First-principles data

## SrCaAuAs (space group F4̄3m, #216)
PBEsol results
second-order elastic constant C44: 21.29 GPa
Hill-averaged Poisson ratio: 0.269
longitudinal wave velocity of the polycrystalline aggregate: 3.675 km s⁻¹
polycrystalline transverse sound velocity: 2.067 km s⁻¹
Debye temperature (elastic): 234.9 K

## RbZnBiF₆ (space group P312, #149)
PET-MAD-S 1.6 (machine-learned potential) results
second-order elastic constant C44: 12.58 GPa
Hill-averaged Poisson ratio: 0.350
longitudinal wave velocity of the polycrystalline aggregate: 3.071 km s⁻¹
polycrystalline transverse sound velocity: 1.474 km s⁻¹
Debye temperature (elastic): 183.8 K

## PdAuNiSn (space group P3m1, #156)
MACE-MPA-0 (machine-learned potential) results
second-order elastic constant C44: 19.92 GPa
Hill-averaged Poisson ratio: 0.418

## PtCu₃Ag₂ (space group P3̄m1, #164)
EAM (force field) results
second-order elastic constant C44: 33.80 GPa
Hill-averaged Poisson ratio: 0.352
longitudinal wave velocity of the polycrystalline aggregate: 3.874 km s⁻¹
polycrystalline transverse sound velocity: 1.852 km s⁻¹
Debye temperature (elastic): 256.0 K

## ordered Mg₀.₂Cd₀.₂Zn₀.₆S (space group R3m, #160)
PET-OMat-S+D3(BJ) (machine-learned potential) results
second-order elastic constant C44: 19.10 GPa
Hill-averaged Poisson ratio: 0.340
longitudinal wave velocity of the polycrystalline aggregate: 5.093 km s⁻¹
polycrystalline transverse sound velocity: 2.509 km s⁻¹
Debye temperature (elastic): 303.6 K

## chalcopyrite CuBSe2 (space group I-42d)
r2SCAN results
second-order elastic constant C44: 69.26 GPa
highest Γ-point phonon frequency of the simulation cell: 580.4 cm-1
Hill-averaged Poisson ratio: 0.266
longitudinal wave velocity of the polycrystalline aggregate: 5.466 km s⁻¹
polycrystalline transverse sound velocity: 3.088 km s⁻¹
Debye temperature (elastic): 398.4 K

## RbSnSb (space group R3m)
PET-OMat-S+D3(BJ) (machine-learned potential) results
second-order elastic constant C44: 15.04 GPa
Hill-averaged Poisson ratio: 0.233
longitudinal wave velocity of the polycrystalline aggregate: 3.052 km s⁻¹
polycrystalline transverse sound velocity: 1.802 km s⁻¹
Debye temperature (elastic): 176.1 K

## HfRh₂Cu (space group P4/mmm, #123)
MACE-MPA-0 (machine-learned potential) results
second-order elastic constant C44: 111.0 GPa
Hill-averaged Poisson ratio: 0.299
longitudinal wave velocity of the polycrystalline aggregate: 5.221 km s⁻¹
polycrystalline transverse sound velocity: 2.794 km s⁻¹
Debye temperature (elastic): 377.7 K